diiron carbide in Pnnm | optB88-vdW | average volume per atom 9.4 Å³/atom